Computed values

crystal	case	theory	angle between the c axis and the displacement of the defect Be atom [°]
hexagonal GaN	As-Be pair (As_{N}–Beᵢ), charge +2, Cs symmetry, local vibrational mode: the 6th highest of 7, in a phonon gap	DFT (r2SCAN)	41